Q: What does DD-r2SCAN give for the (Be_Ga + Mg_Ga) complex in wurtzite GaN (P63mc, No. 186) (spin magnetic moments of 1 and 0 μB in charge states +1 and 0, respectively) (remark: one charge is never the lowest (negative U); the spin is unsure; from an extrapolated curve; such barriers missed their lab check, and real ones can be far lower)?
A: The Marcus barrier for electron capture in charge state +1 is 0.76 eV, the ΔE_b for hole capture, q = 0 (classical, from potential energy curves along the configuration coordinate) is 0.05 eV and the activation barrier for capture of a hole at charge 0, Marcus model is 0.05 eV.

Q: What does r2SCAN give for an O atom (bonded to 2 In, 1 Ga and 1 Zn; 3.85 Å from the defect) at an O vacancy holding one H (charge -1; as H on metal; the missing O was bonded to 4 In; nearest metals In at 1.5 Å, In at 2.1 Å, In at 2.2 Å, In at 2.5 Å and Zn at 3.7 Å) in amorphous indium gallium zinc oxide with an atomic ratio of In:Ga:Zn = 5:1:6 (remark: not checked against measurements; a learned potential made the glass; it may ionize in a larger cell; metals trap two of the electrons, and in HSE06 such forms are almost never as stable as charge +1; without the cell's charged background, about 0.2 eV higher per unit of positive charge; with the core hole its sign may differ)?
A: The initial-state chemical shift of the O 1s binding energy from its mean in the defect-free film is 0.68 eV and the O 1s binding energy shift without final-state effects, relative to the same atom in the absence of the defect is 0.07 eV.

Task: estimate the HSE06 result for the point defect Mn_Ti in rutile TiO2 (P42/mnm, No. 136) (charge -2, spin 5/2, about D2h symmetry, nucleus: O with 2 Ti at 1.86 to 1.87 Å and 1 Mn at 2.07 Å, 2.07 Å from the atom with the most spin, mean of 2 alike).
Answer: PAW-sphere p spin population of the atom -0.010 electrons

Task: estimate the HSE06-D3(BJ)//r2SCAN+rVV10 result for the etch reaction SnF4(s) + 2 H(Me2amd)(g) → SnF2(Me2amd)2(g) + 2 HF(g) (Me2amd = N,N'-dimethylacetamidinate) of solid SnF4 (I4/mmm) (remark: only r2SCAN+rVV10 has a lab check's verdict).
Answer: total reaction energy per atom removed 0.91 eV

Q: What does r2SCAN give for interstitial C at the Σ9 (221)[1-10] symmetric tilt grain boundary in fluorite CoSi2 (areal solute density 1/1.27 nm⁻²) (remark: not checked against measurements; it's nearly two separate defects in one place; on the faces it's nearly two separate defects)?
A: The Δ(2γ_int) per solute atom in the Rice-Wang model, solute at its most stable site on either fracture surface (negative = embrittling) is -1.30 eV, the change in work of separation per unit area (solute at its most stable site on either fracture surface) is -0.16 J m-2 and the free-surface segregation energy from its most stable form, which pushes one Co off its site into an interstice, in bulk CoSi2 (negative if bound) (solute at its most stable site on either fracture surface) is -1.76 eV.

Task: estimate the r2SCAN-D4/SMD//B3LYP-D4 with 12 explicit outer waters result for H⁺ release from aqueous [Sn(C6H5O2)(H2O)2]⁺ to form dissolved [Sn(C6H4O2)(H2O)2] (ligand, in any protonation state: catecholate) (remark: the same calculation in ωB97M-V/SMD missed its lab check; the method's mean absolute error on like measurements is 2.6 log units).
Answer: −log K_a at 25 °C 1.0

Q: What does r2SCAN on HSE06 geometries give for the (Be_C + Si_C) complex in diamond (C) (charge -1, spin 1/2, about C3v symmetry, nucleus: C with 4 C at 1.54 to 1.56 Å, 4.23 Å from the atom with the most spin, mean of 3 alike) (remark: in a test radical the isotropic part was over 25% off the all-electron value)?
A: The A_iso(¹³C) is 8.28 MHz and the dipolar part of the ¹³C hyperfine interaction, (A∥ − A_iso)/2 is 0.63 MHz.

Q: What does r2SCAN+rVV10 give for the band of the twist of CH2 bonded to C and Ir (mixed with the twist of CH2 bonded to two C; wag of CH2 bonded to C and Ir; one mode per cell) at the reacting site after the step Ru(EtCp)2 → C14H17Ru* + H* (Ru(EtCp)2 dissociates at a C-H bond of an ethyl's CH3) on Ir(111), with a quarter layer of O in fcc hollows (2×2) (1.0 nm² cell) (remark: such values missed their lab check in r2SCAN+rVV10; the product may have lower forms)?
A: The harmonic wavenumber is 1099 cm⁻¹.

Q: What does ωB97M-V//ωB97X-D3(BJ) give for the gas-phase ion-pair formation e⁻ + MgCp(OSiMe3) → MgCp⁺ + OSiMe3⁻ + e⁻ (remark: not checked against measurements)?
A: The 0 K thermochemical limit for the reaction is 8.60 eV.

Q: What does transition-state theory on HSE06-D3(BJ)//r2SCAN+rVV10 give for the reaction O-GaMe2* + H2O2 → O-GaMe(OMe)* + H2O (oxidant's insertion; following O-H* + GaMe3 → O-GaMe2* + CH4; the grafted Ga is bonded to one O and one OH of the surface) on hydroxylated beta-Ga2O3 (010) surface with 5.8 terminal and 5.8 bridging OH groups per square nanometre (surface cell area 1.37 nm²) (remark: not checked against measurements)?
A: The log10 of the rate constant in s⁻¹ from the adsorbed state at 300 °C is 0.2 and the log10 of the rate constant in s⁻¹ from the adsorbed state at 400 °C is 2.1.

Task: estimate the HSE06 on r2SCAN geometries result for an O atom (neighbours Ga at 1.88 Å (which has 4 O), In at 2.07 Å (5 O), In at 2.12 Å (5 O); 2.76 Å from the defect) at an O vacancy with one H 4.1 Å away (charge +1; as H on metal; the missing O was bonded to 2 Ga and 1 Zn; the metals nearest to the vacant site are Zn at 2.0 Å, Ga at 2.5 Å, Ga at 3.3 Å, In at 3.6 Å and In at 3.7 Å) in amorphous InGaZnO4 of low density (4.75 g/cm³) (remark: such values missed their lab check; a learned potential made the glass; includes a lasting rearrangement of the glass).
Answer: NQCC C_Q for ¹⁷O 5.70 MHz and quadrupolar asymmetry parameter η_Q 0.44

Task: estimate the HSE06 on r2SCAN geometries result for the recoil ejection of H from the surface of bare p(2×2) buckled-dimer (100) surface of silicon modified by adding 5.1 hydrogen atoms per square nanometer (momentum imparted along the outward normal to the topmost atom, H, held to the surface by 1 H-Si bond, 1.18 nm² surface cell at 0 K) (remark: the same calculation in r2SCAN missed its lab check on differences between elements' cohesive energies).
Answer: ΔE for removal of neutral H to infinity (all atoms frozen) 3.49 eV

Task: estimate the DD-PBE0 on HSE06 geometries result for the (Ga_Al + Mg_Al) complex in wurtzite AlN (P63mc, No. 186) (charge 0, spin 1/2, about Cs symmetry, nucleus: N with 4 Al at 1.89 to 1.90 Å, 2.9 Å from the atom with the most spin, mean of 2 alike).
Answer: ¹⁴N isotropic hyperfine coupling constant 2.63 MHz, ¹⁴N anisotropic hyperfine constant b (A∥ = a + 2b) 3.06 MHz, C_Q(¹⁴N) 0.34 MHz and integrated spin magnetization in the atom's Voronoi volume 0.054 electrons

Q: What does HSE06 give for the point defect Fe_Si in sinoite (Si2N2O) (spin magnetic moments of 5 and 4 μB in charge states -1 and -2, respectively) (remark: such energies were too low in their lab check)?
A: The classical (Franck-Condon) emission energy for radiative electron capture at charge -1 is 1.19 eV, the vertical optical transition energy for electron ionization at q = -2 is 2.74 eV, the vertical luminescence energy for valence-band hole capture, initial defect charge -2 is 3.86 eV and the vertical photoionisation energy for hole release from charge state -1 is 5.41 eV.

Task: estimate the r2SCAN result for an O atom (bonded to 1 In and 2 Ga; 3.64 Å from the defect) at interstitial H (charge +1; as a hydroxyl; nearest metals Ga at 2.4 Å, In at 2.6 Å, Ga at 3.1 Å, Ga at 3.2 Å and In at 3.2 Å) in amorphous In-Ga oxide (In:Ga = 1:2) (remark: not checked against measurements; a learned potential made the glass; includes a lasting rearrangement of the glass; without the cell's charged background, about 0.2 eV higher per unit of positive charge; with the core hole its sign may differ).
Answer: initial-state chemical shift of the O 1s binding energy from its mean in the defect-free film 0.16 eV and O 1s binding energy shift without final-state effects, relative to the same atom in the absence of the defect -0.06 eV

Q: What does HSE06 on r2SCAN geometries give for an H on metal at an O vacancy holding one H (charge -1; with two electrons trapped on metals) in amorphous gallium zinc oxide with an atomic Ga:Zn ratio of 5:1 (remark: such values missed their lab check, which had only other elements; a learned potential made the glass; some sites include a lasting rearrangement of the glass)?
A: The mean magnitude of the ²H quadrupolar coupling constant C_Q over 27 sites is 0.077 MHz, the lower end of the range of ²H C_Q magnitudes at 27 sites is 0.039 MHz, the highest absolute value of C_Q(²H) across 27 sites is 0.111 MHz, the 1σ spread in the magnitude of C_Q(²H) across 27 sites is 0.019 MHz, the mean magnitude of the nuclear quadrupole coupling constant C_Q of ²H over the 8 sites bonded to 1 Ga is 0.074 MHz and the mean magnitude of the nuclear quadrupole coupling constant C_Q of ²H over the 10 sites bonded to 2 Ga is 0.087 MHz.